- Ir (Fm-3m), cleavage through a sheet of Al on Ir sites in the (111) plane, 3.91 Al per nm² or 1 per 4 primitive cells of the plane, neutral cell, cut between atomic planes 2.22 Å apart: PBEsol on rescaled r2SCAN geometries (remark: the same calculation in r2SCAN missed its lab check) segregation energy per Al atom from the bulk to the relaxed fracture surface (negative for an embrittler) -0.13 eV, relative change in relaxed cleavage energy compared with the pristine crystal -1.6 %